Calculated properties

According to r²SCAN, Ir2 Ni1 Sc3 (P-3m1) has a closest Sc–Ni contact distance of 2.73 Å and a closest Sc–Ir contact distance of 2.75 Å.